Simulation summary

At the HSE06 level, Rh2FeSc3 [P4/mmm] (remark: doubtful) shows a bulk modulus K of 113 GPa.
According to PBEsol, V3C [Cmcm] has a bulk modulus K of 264 GPa.
At the PBE0+SOC level, WBaS4 [I4_1/a] shows a bulk modulus K of 30 GPa.
At the optPBE-vdW level, Ta2Co3Ru3 [Fmmm] shows a bulk modulus K of 256 GPa.